Simulation summary

pristine p(2×2)-reconstructed Si(100) with buckled dimers, Si atom (in SiH3; bonded to 3 H, and to Si of the surface) of reacted SiH3Cl (split into SiH3 (on Si) and Cl (on Si)), areal coverage of 0.85 per square nanometer by HSE06 ΔSCF on r2SCAN+rVV10 geometries (remark: not checked against measurements; other products may be lower) => core-level Si 2p3/2 binding-energy shift (relative to Si bonded to 3 H and Cl in gaseous SiH3Cl) -2.89 eV
elementary step CH$_{2}$CCCCH$_{2}$* → CH$_{2}$CCCCH* + H* at the Co/Si-terminated (110) surface of CoSi$_{2}$ by harmonic transition-state theory on optB88-vdW//rev-vdW-DF2 (remark: the same calculation in rev-vdW-DF2 missed its lab check on barriers) => log10 of the forward rate constant in s⁻¹ (200 °C) 6.8, log10 of the forward rate constant in s⁻¹ (300 °C) 7.8, log10 of the forward rate constant in s⁻¹ (400 °C) 8.6, log10 of the backward rate constant in s⁻¹ (300 °C, per site at unit coverages) 9.5, log10 of the reaction probability per collision from the gas (300 °C) 0.0
SiC (space group P63mc), Al on Si's site at the C core of the basal 30° Shockley partial, 4H polytype, Burgers vector 1/3⟨1-100⟩, line along ⟨11-20⟩, glide plane (0001), core structure: glide set, with its core atoms paired along the line, one defect per 12.3 Å of line by DFT-r2SCAN (remark: this method missed its lab check in Si) => binding energy to the dislocation (positive if they attract, charge -1) 0.37 eV
the gas-phase dissociation SiMe3(nPr)⁺ → SiMe2(nPr) + CH3⁺ by ωB97M-V//ωB97X-D3(BJ) (remark: not checked against measurements) => dissociation energy at 0 K 5.00 eV
B–H bond cleavage in adsorbed BH on Ir(111), leaving B* and H* by RPBE//rev-vdW-DF2 (remark: not checked against measurements) => reaction energy (each species adsorbed separately) 0.34 eV
W (110), bare, WCl5 adsorbed on a full inhibitor layer of acetic acid (bound by AcOH → C2H3O2* + ½ H2; 7.4 per nm²), lateral cell area: 1.48 nm² by rev-vdW-DF2//r2SCAN+rVV10 (remark: not checked against measurements; the adsorbed precursor is ionized, so this holds only at about one per cell) => molecular adsorption energy (negative if bound) -1.11 eV
NH3 adsorbed on TiN(111), with a full layer of F in the places of the next N, coverage 1.08 per nm², intact by r2SCAN+rVV10 (remark: an idealized termination) => net Bader charge on the adsorbate 0.03 e, work function change on adsorption -0.60 eV
Ru(EtCp)2 adsorbed on amorphous InGaZnO4 with 6.9 OH per nm², molecular adsorption, coverage 0.86 nm⁻² by r2SCAN+rVV10 (remark: one small patch, and a learned potential made the glass; the surface is metastable, as it has a lower form) => net Bader charge on the adsorbate 0.05 e, vacuum level shift on adsorption -0.40 eV
the gas-phase dissociative electron attachment e⁻ + LuH2 → LuH + H⁻ by PBE0-D3(BJ)//ωB97X-D3(BJ) (remark: not checked against measurements) => thermochemical threshold energy at 0 K 1.74 eV
low quartz (silicon(IV) oxide), (B$_\text{Si}$–C$_\text{O}$) defect complex, charge -1, spin 1, about C1 symmetry, nucleus: Si with 3 O at 1.63 to 1.64 Å and 1 C at 1.78 Å, 1.78 Å from the atom with the most spin by DD-PBE0 on HSE06 geometries (remark: the isotropic part lacks core polarization) => isotropic ²⁹Si hyperfine coupling a 32.7 MHz, axial ²⁹Si hyperfine coupling b (A∥ = a + 2b) 2.84 MHz
bare TiSi$_{2}$ (001) substrate (C54 phase), surface Ti atom (bonded to 8 Si, and to O of the adsorbate; level with the adsorbate-free surface's top heavy atom) beside intact adsorbed H2O2, areal coverage of 0.64 per square nanometer by r2SCAN on r2SCAN+rVV10 geometries (remark: the thin slab distorts; the surface is metastable, as it has a lower form; at best metastable, as a reacted form is lower) => Bader charge of Ti (ground state) 1.32 e, Bader charge of Ti (with the core hole, counting its charge) 0.92 e
a free-standing (001) film of 6 cation layers cut from antipolar orthorhombic (Pbca) HfO2, indexed on a 10.0 × 5.2 × 5.0 Å cell, at -3% biaxial strain, bare by r2SCAN+rVV10 (remark: not checked against measurements) => spacing between cation layers 1 and 2 (counted from the surface, mean of both faces) 2.550 Å, spacing between cation layers 2 and 3 (counted from the surface, mean of both faces) 2.582 Å, spacing between cation layers 3 and 4 (counted from the surface, mean of both faces) 2.577 Å
1T-HfS2 (space group P-3m1), interstitial Ta by r2SCAN+rVV10 with HSE06 band edges (remark: a lower state may be missing) => zero phonon line (hole capture at charge +2) 1.09 eV
orthorhombic GaPdSc (space group Pnma), DFT-r2SCAN optimised structure, b$_{0}$ < a$_{0}$ < c$_{0}$ by r2SCAN + spin-orbit coupling => mean Fermi velocity 5.66 ×10⁵ m/s
CH$_{3}$NC(CH$_{3}$)N on Cu(111) by rev-vdW-DF2 (remark: this method missed its lab check) => formation energy (against CH4(g), NH3(g) and H2(g)) 3.57 eV
Bi (space group R-3m), cleavage on the (01-12) plane, A7 structure, cut between atomic planes 3.07 Å apart by DFT-r2SCAN => traction (at a rigid opening of 1.05 Å) 5.00 GPa, traction (at a rigid opening of 1.4 Å) 3.36 GPa, traction (at a rigid opening of 1.9 Å) 1.68 GPa, traction (at a rigid opening of 2.6 Å) 0.55 GPa, traction (at a rigid opening of 3.6 Å) 0.12 GPa
the gas-phase dissociative ionization e⁻ + Zr(NH2)2 → Zr(NH2)⁺ + NH2 + 2 e⁻ by ωB97M-V//ωB97X-D3(BJ) (remark: not checked against measurements; a ground state's spin is unsure; spin-contaminated) => thermochemical threshold energy at 0 K 10.31 eV
the reaction Hf(N(CH3)2)(NH3)* → Hf(N(CH3)2)* + NH3* on Hf/N-terminated HfN(100) by rev-vdW-DF2 (remark: this method missed its lab check; the program warned about an electronic state) => activation barrier from the adsorbed reactant 0.87 eV
(001) slab in vacuum with 6 cation layers cleaved from bulk θ-Al$_{2}$O$_{3}$ (space group C2/m), indexed on a 11.8 × 2.9 × 5.6 Å cell, 2×1 cell, with 1 × (O added as a peroxide) on each face per 34 Å² cell by PBEsol on r2SCAN+rVV10 geometries (remark: not checked against measurements) => surface energy (mean of both faces, relative to the crystal and free O2 at 0 K) 1.6 J/m2, energy relative to the bulk α (corundum, R-3c) phase and free O2 at 0 K 380.0 meV per cation, energy of the crystal that it was cut from relative to the bulk α (corundum, R-3c) phase 94.7 meV per cation, energy change from the bare film (per O added as a peroxide, taking up O2, negative if favorable) -1.595 eV, magnitude of the difference between its faces' vacuum levels 0.00 eV
Ge(100)-(2×1) with the dangling bond of each dimer atom saturated by H, gain peak (mostly the Ge-H stretch of GeH bonded to three Ge) in the infrared difference spectrum (after less before, reacting groups only, field normal to the surface, 20 cm-1 line width) of the step Ge-H* + MoO2Cl2 → Ge-MoO2Cl* + HCl, lateral cell size 1.3 nm² by r2SCAN+rVV10 (remark: not checked against measurements; this method's intensities are noisy on Si and Ge, and weak ones by twofold or more; the product may have lower forms) => infrared intensity gained (per cell, as that of one line of the same height) 16 km/mol
aqueous cleavage of the Ge-O bond of Ge(OH)3-OSiH3 (a cluster model of SiGe's oxide) by water (helped by NH3), with 3 extra explicit water molecules and 1 M etchant, via an associative route by ωB97M-V/SMD//B3LYP-D4 (remark: this method missed its lab check) => gas-phase electronic part of the Gibbs energy barrier at 25 °C -32.9 kJ/mol, continuum solvation part of the Gibbs energy barrier at 25 °C -9.3 kJ/mol, zero-point part of the Gibbs energy barrier at 25 °C 18.9 kJ/mol, thermal enthalpy part of the Gibbs energy barrier at 25 °C -6.5 kJ/mol, entropic (-TΔS) part of the Gibbs energy barrier at 25 °C 71.2 kJ/mol
gaseous Pd(OH), name: hydroxopalladium by ωB97X-D3(BJ) => zero-point energy 0.323 eV
In-Ga-Zn oxide (amorphous, 1:3:2 metal atomic ratio), In atom (bonded to 6 O at 2.12 to 2.25 Å), non-defective cell, melt-quench realization 3 by HSE06 on r2SCAN geometries (remark: such values missed their lab check, which had only other elements; a learned potential made the glass) => quadrupole coupling C_Q of ¹¹⁵In 120 MHz
RhAl (CsCl prototype), Σ3 (112)[1$\bar{1}$0] symmetric tilt grain boundary, S on Rh site, substitutional at a Rh site 1.4 Å from the GB plane, one solute per 0.87 nm² by DFT-r2SCAN (remark: not checked against measurements) => segregation energy from a substitutional site in bulk RhAl (negative if bound) -1.56 eV